First-principles data

| crystal | case | method | remark | result |
|---|---|---|---|---|
| amorphous In-Ga-Zn-O (In:Ga:Zn = 1:3:6) | O atom (bonded to 1 In, 1 Ga and 1 Zn at 1.82 to 2.03 Å), defect-free, quenched sample 7 | HSE06 on r2SCAN geometries | such values missed their lab check; a learned potential made the glass | quadrupole coupling C_Q of ¹⁷O 4.85 MHz |
| amorphous Ga-Zn oxide (Ga:Zn = 1:2) | O atom (bonded to 1 Ga and 3 Zn; 3.74 Å from the defect) at interstitial H (charge -1; as H on metal; nearest metals Zn at 1.6 Å, Zn at 1.8 Å, Ga at 3.2 Å, Ga at 3.4 Å and Zn at 3.5 Å) | HSE06 on r2SCAN geometries | such values missed their lab check; a learned potential made the glass; usually not the lowest form at this charge; includes a lasting rearrangement of the glass | quadrupole coupling C_Q of ¹⁷O -1.99 MHz |
| amorphous In-Ga-Zn-O (In:Ga:Zn = 10:1:1) | O atom (bonded to 3 In at 2.07 to 2.15 Å), defect-free, quenched sample 7 | r²SCAN | such values missed their lab check; a learned potential made the glass | quadrupole coupling C_Q of ¹⁷O 5.58 MHz; field-gradient asymmetry η 0.48 |
| amorphous In-Ga-Zn-O (In:Ga:Zn = 2:1:2) | O atom (bonded to 1 Ga and 3 Zn; 3.36 Å from the defect) at an O vacancy (charge 0; the missing O was bonded to 1 In, 1 Ga and 1 Zn; nearest metals Ga at 1.6 Å, In at 1.6 Å, Zn at 2.0 Å, In at 3.3 Å and Zn at 3.4 Å) | HSE06 on r2SCAN geometries | such values missed their lab check; a learned potential made the glass | quadrupole coupling C_Q of ¹⁷O 3.23 MHz |
| a-In-Zn-O (cation ratio In:Zn = 1:5) | O atom (bonded to 1 In and 3 Zn; 3.15 Å from the defect) at interstitial H (charge -1; as a hydroxyl; nearest metals Zn at 2.3 Å, Zn at 2.5 Å, Zn at 2.5 Å, Zn at 2.5 Å and In at 2.8 Å) | r²SCAN | such values missed their lab check; a learned potential made the glass; it may ionize in a larger cell; metals trap two of the electrons, and in HSE06 such forms are almost never as stable as charge +1; includes a lasting rearrangement of the glass | quadrupole coupling C_Q of ¹⁷O 1.25 MHz; field-gradient asymmetry η 0.79 |
| amorphous In-Ga-Zn-O (In:Ga:Zn = 3:2:1) | O atom (bonded to 1 In and 2 Ga; 2.71 Å from the defect) at an O vacancy holding one H (charge +1; as H on metal; the missing O was bonded to 1 In and 2 Ga; nearest metals Ga at 1.7 Å, Ga at 2.1 Å, In at 2.5 Å, Ga at 3.0 Å and Zn at 3.6 Å) | r²SCAN | such values missed their lab check; a learned potential made the glass; the sign means little, as η is near 1 | quadrupole coupling C_Q of ¹⁷O 4.43 MHz; field-gradient asymmetry η 0.99 |
| a-Ga-Zn-O (cation ratio Ga:Zn = 2:1) | O atom (bonded to 2 Ga and 1 Zn; 2.66 Å from the defect) at an O vacancy (charge 0; the missing O was bonded to 2 Ga and 1 Zn; nearest metals Zn at 1.3 Å, Ga at 1.6 Å, Ga at 2.8 Å, Ga at 3.2 Å and Ga at 3.5 Å) | HSE06 on r2SCAN geometries | such values missed their lab check; a learned potential made the glass; includes a lasting rearrangement of the glass | quadrupole coupling C_Q of ¹⁷O 4.22 MHz |
| amorphous Ga2O3 (a-Ga2O3) | O atom (bonded to 3 Ga; 3.85 Å from the defect) (the higher in coupling of 2 such) at an O vacancy (charge +2; the missing O was bonded to 3 Ga; nearest metals Ga at 1.7 Å, Ga at 2.1 Å, Ga at 2.8 Å, Ga at 3.1 Å and Ga at 3.6 Å) | r²SCAN | such values missed their lab check; a learned potential made the glass; includes a lasting rearrangement of the glass | quadrupole coupling C_Q of ¹⁷O 5.39 MHz; field-gradient asymmetry η 0.50 |